{"compound": "Na₂Co₃PdO₆", "space_group": "C2/m", "method": "PBE+U", "largest spin moment on one atom [μB]": 2.650}
{"compound": "BiI3-type ferric chloride", "method": "rVV10", "remark": "not the ground state", "largest spin moment on one atom [μB]": 3.812, "lab value": "ordered moment 4.3 μB (for Fe, 4.2 K)"}
{"compound": "LiBaVF6", "space_group": "P-31c", "method": "r²SCAN", "largest spin moment on one atom [μB]": 1.850}
{"compound": "MnCl₂ (manganese(II) chloride)", "space_group": "C2/m", "system": "(001)-plane biaxial strain: +2.4%, cell clamped out of plane", "method": "DFT-LDA", "largest spin moment on one atom [μB]": 4.279, "energy relative to the unstrained cell [meV/atom]": 6.740, "mean in-plane stress, positive in tension [GPa]": 2.114}
{"compound": "Cr₂Cl₅", "space_group": "C2/c", "method": "WC", "largest spin moment on one atom [μB]": 3.263}
{"compound": "TiReS₂Se₂", "space_group": "P-6m2", "system": "biaxial ε∥ = -2.25%, (0001) plane", "method": "GGA-PBE", "remark": "doubtful", "largest spin moment on one atom [μB]": 0.000}
{"compound": "MnZnCl₂Br₂", "space_group": "C2/m", "system": "same cell size and shape as MnNiCl₂Br₂", "method": "r2SCAN0", "largest spin moment on one atom [μB]": 4.524}
{"compound": "BaSrV₂O₇", "space_group": "Immm", "method": "r²SCAN", "largest spin moment on one atom [μB]": 0.000}
{"compound": "Co₂NiP₂O₈", "space_group": "P2₁/c", "method": "r²SCAN", "largest spin moment on one atom [μB]": 2.710}
{"compound": "MgY₂VO₆", "space_group": "P2₁/c", "method": "r²SCAN", "largest spin moment on one atom [μB]": 0.970}
{"compound": "VSnO₄", "space_group": "Pnc2", "method": "r²SCAN", "largest spin moment on one atom [μB]": 1.033}
{"compound": "Gd₄IrNi₆Si₆", "space_group": "Im-3m", "method": "PBE+U", "largest spin moment on one atom [μB]": 6.910}
{"compound": "Co3AlB6O15", "space_group": "R3", "method": "r²SCAN", "largest spin moment on one atom [μB]": 0.000}
{"compound": "Bi2FeAlO6", "space_group": "R3", "method": "PW91", "largest spin moment on one atom [μB]": 3.888}
{"compound": "Ca3Mn2CrO8", "space_group": "P21", "method": "r²SCAN", "largest spin moment on one atom [μB]": 3.700}
{"compound": "Fe₂Co₄InAl", "space_group": "R-3m", "system": "(0001)-plane biaxial strain: +3.6%, cell clamped out of plane", "method": "GGA-PBE", "largest spin moment on one atom [μB]": 2.826, "energy relative to the unstrained cell [meV/atom]": 38.69, "mean in-plane stress, positive in tension [GPa]": 12.44}
{"compound": "barium monoferrite (BaFe₂S₄)", "system": "uniaxial [100] strain of +2%", "method": "GGA-PBE", "largest spin moment on one atom [μB]": 2.600, "energy relative to the unstrained cell [meV/atom]": 0.607, "uniaxial stress, positive in tension [GPa]": 0.471}
{"compound": "HfTi₂VO₈", "space_group": "Cm", "method": "GGA-PBEsol", "largest spin moment on one atom [μB]": 0.684}
{"compound": "AgFe₅O₈", "space_group": "Pmna", "method": "r²SCAN", "largest spin moment on one atom [μB]": 4.020}
{"compound": "AlW₂VO₈", "space_group": "P2/c", "method": "PBE+U", "largest spin moment on one atom [μB]": 1.880}
{"compound": "La4MnOS6", "space_group": "P63mc", "method": "DFT-LDA", "remark": "not the ground state", "largest spin moment on one atom [μB]": 4.527}
{"compound": "CrVO₄ (chromium vanadate)", "space_group": "Imma", "method": "HSE", "largest spin moment on one atom [μB]": 2.891, "lab value": "CrVO4 (CrVO4 type, Cmcm): ordered moment 2.1 μB (for Cr, neutron diffraction)"}
{"compound": "CaMnO₂", "space_group": "I4₁/amd", "method": "r²SCAN", "largest spin moment on one atom [μB]": 4.274}
{"compound": "FeNi2As2O8", "space_group": "Cmce", "method": "PBE+U", "largest spin moment on one atom [μB]": 3.750}